## (11-22) ZrBeB surface (space group P-6m2, #187)
r2SCAN results
surface energy: 2.76 J/m²

## La5Si4 (space group P41212), (101) surface
r2SCAN results
surface energy: 0.94 J/m²

## (111) NbSn2 surface (space group Fddd, #70)
r2SCAN results
surface energy: 1.18 J/m²

## DyCu2Ge2 (space group I4/mmm), (103) surface
r2SCAN results
surface energy: 1.06 J/m²

## Al2CTe (space group I-42d), (103) surface
r2SCAN+rVV10 results
surface energy: 1.29 J/m²

## (02-21) Nb3Mo3Al2 surface (space group R32, #155)
r2SCAN results
surface energy: 2.64 J/m²

## C3S2 (tricarbon disulfide) (space group Cmce, #64), (112) surface plane
r2SCAN+rVV10 results
surface energy: 0.12 J/m²

## Pr3CoC4 (space group C2/m), (31-1) surface, no spin
r2SCAN results
surface energy: 1.02 J/m²

## Sc4Mn4Si7 (space group I4/mmm), (100) surface
r2SCAN results
surface energy: 1.74 J/m²

## CaB12 (space group Fm-3m), (110) surface
r2SCAN+rVV10 results
surface energy: 2.45 J/m²

## (11-1) Mn3Fe surface (space group P1, #1)
r2SCAN results
surface energy: 1.85 J/m²

## CdBeS2 (space group I-42d), (102) surface
r2SCAN+rVV10 results
surface energy: 0.67 J/m²